First-principles data

Task: estimate the DFT-r2SCAN result for Cu1 Ga2 Ta1 (P4/mmm).
Answer: calculated band gap 0.00 eV

Task: estimate the HSEsol result for Nb3W3Mo2 (Cmm2).
Answer: mean atomic volume 16.0 A^3/atom

Q: What does rVV10 give for C5H9NO6S (P-1) (+3% uniaxial strain along [001]) (remark: doubtful)?
A: The conduction-band effective mass is 4.37 mₑ.

Task: estimate the DFT-r2SCAN result for Al1 F6 Ni1 Tl1 (P312).
Answer: mean atomic volume 15.3 A^3/atom

Q: What does MACE-MPA-0 (machine-learned potential) give for AlSnSb (P-3m1) (remark: without LO-TO splitting)?
A: The top zone-centre optical mode is 326 1/cm.

Task: estimate the DFT-r2SCAN result for As1 Co3 O8 (R-3m) (at 20 GPa) (remark: doubtful: the average over energy may be far from the value at the Fermi level itself, and can even change the other way).
Answer: N(E) within ~0.4 eV of E_F 0.448 states/eV per atom

Task: estimate the DFT-r2SCAN result for Au1 Y4 Zn1 (P4/mmm) (+2.4% biaxial strain in the (001) plane, other dimensions held).
Answer: N(E) within ~0.2 eV of E_F 1.247 states/eV per atom, total energy per atom referenced to zero strain 12.18 meV per atom and avg. in-plane stress (+ = tension) 2.969 GPa

Task: estimate the DFT-HSE06 result for B1 uranium monoarsenide.
Answer: N(E) within ~0.2 eV of E_F 0.437 states/eV per atom, spin polarisation near the Fermi level 68.70 % and largest on-site spin moment 2.610 μ_B
In the lab, UAs (Fm-3m) shows an ordered moment of 2.2 μB (for U).

Q: What does PET-OMat-S (machine-learned potential) give for Fe7Cr6 (R-3m)?
A: The softest optical mode frequency at q = 0 (negative if unstable) is 87.87 1/cm.

Q: What does DFT-PBEsol give for Al4 Co3 Cu1 (P2/m) (+3.6% uniaxial strain along [001], other dimensions held)?
A: The N(E) within ~0.2 eV of E_F is 0.559 states/eV per atom, the total energy per atom referenced to zero strain is 13.31 meV per atom and the uniaxial normal stress (compression negative) is 9.877 GPa.

Q: What does PET-OMat-S (machine-learned potential) give for As1 Au1 Na2 S4 (Pmn21)?
A: The softest optical mode frequency at q = 0 (negative if unstable) is 31.24 1/cm.

Q: What does DFT-r2SCAN give for Al1 Co3 Sc2 (P63/mmc) (remark: doubtful: a missing or small moment may come from starting with too little spin, or none)?
A: The mean atomic volume is 13.9 A^3/atom.